Crystal & Case & Functional & Remark & Initial-state ΔBE(O 1s) vs. the O mean in the defect-free film [eV] & O 1s binding energy shift in the initial-state approximation, relative to the same atom without the defect [eV] \\
\hline
amorphous InGaZnO4 of low density (4.75 g/cm³) & O atom (bonded to 1 In, 1 Ga and 1 Zn; to 1 In, 1 Ga and 2 Zn without the defect; 1.73 Å from the defect) at interstitial H (charge -1; as a hydroxyl; nearest metals Zn at 2.4 Å, Zn at 2.4 Å, Zn at 2.5 Å, Zn at 2.5 Å and Ga at 2.6 Å) & r2SCAN meta-GGA & not checked against measurements; a learned potential made the glass; it may ionize in a larger cell; metals trap two of the electrons, and in HSE06 such forms are almost never as stable as charge +1; without the cell's charged background, about 0.2 eV higher per unit of positive charge; with the core hole its sign may differ & -0.40 & -0.99 \\